r2SCAN+DMFT at 600 K with a fixed double counting predicts that L10 FePd (#123) has a paramagnet's power factor at 600 K by DMFT of 1.0 μW/(cm K²).
PBEsol predicts that U2Fe3Si (P63/mmc) has a calculated band gap of 0.00 eV.
r²SCAN gives the (010) surface of TiMo$_{3}$ (#71) a surface energy of 2.84 J/m².
G₀W₀@r2SCAN predicts that Sr$_{2}$GeO$_{4}$ (#14) has a calculated least direct gap by G0W0, before the exciton of 6.59 eV.
r²SCAN predicts that the (102) surface of LiGdO2 (Pnma) (remark: may be polar) has a surface energy of 1.18 J/m².
r²SCAN predicts that BaSrZrSnO$_{6}$ (#216) has a net magnetic moment of 0.00 μB per atom.
r²SCAN predicts that the (01-12) surface of SrBON (R-3c) has a surface energy of 0.91 J/m².
Boltzmann equation in r2SCAN+U+rVV10 gives CdI2-type CoO$_{2}$ (remark: without scattering by spins) a lattice thermal conductivity in its worst direction at 300 K by the Boltzmann equation in r2SCAN+U of 5.88 W/(m K), a ratio of the best direction's lattice thermal conductivity to the worst's at 300 K by the Boltzmann equation in r2SCAN+U of 40.16 and a mean lattice thermal conductivity in r2SCAN+U with dispersion forces at 300 K of 159.30 W/(m K).
r²SCAN gives the (130) surface of LiBaYTe$_{3}$ (#63) a surface energy of 0.37 J/m².
Boltzmann equation in the hybrid HSE06, with La's mass set to 45 predicts that La2Sn2O7 (Fd-3m) (temperature: 300, grain: 20, mass of: La, mass: 45.0) has a share of the lattice thermal conductivity that is tunnelling between modes at 300 K by the Boltzmann equation in HSE06, with one element's mass changed of 7.37 %, a share of the heat-carrying phonons' scattering that is by four-phonon collisions at 300 K by the Boltzmann equation in HSE06, with one element's mass changed of 4.3 %, a free path beyond which half of the heat is carried at 300 K by the Boltzmann equation in HSE06, with one element's mass changed of 54.7 nm, a lattice thermal conductivity along a at 300 K by the Boltzmann equation in HSE06, with one element's mass changed of 7.26 W/(m K), a lattice thermal conductivity along b at 300 K by the Boltzmann equation in HSE06, with one element's mass changed of 7.26 W/(m K) and a lattice thermal conductivity along c at 300 K by the Boltzmann equation in HSE06, with one element's mass changed of 7.26 W/(m K).
r²SCAN predicts that ordered Hg$_{0.25}$Zn$_{0.75}$Te (#121) has a bulk modulus of 47 GPa.
r2SCAN+U gives NaCu6ScO8 (Pm-3) a density of 5.82 g/cm³ and an energy above competing phases of 52 meV/atom.
a learned potential gives ordered Ga$_{0.875}$Al$_{0.125}$P (#216) (pair: Al Ga) a cost of the cheapest exchange of two atoms by a learned potential, in cells that it relaxed and DFT didn't of -0.01 eV and a height of the lowest other order in the smallest cells, or in any if it lies clearly below the crystal, by a learned potential, in cells that it relaxed and DFT didn't of -1 meV per atom.
perturbation theory (r2SCAN) gives ordered Cd$_{0.25}$Zn$_{0.75}$Se (#31) (temperature: 600, bands: hse06, carriers: holes, doping: 19) an electronic permittivity, as AMSET was given it of 6.3.
r²SCAN gives Ca$_{6}$Pt$_{5}$ (#71) a formation energy of -0.92 eV per atom.
r2SCAN+rVV10 gives the (001) surface of Cs$_{2}$Cd$_{2}$S$_{3}$ (#12) an ionization potential of 3.30 eV.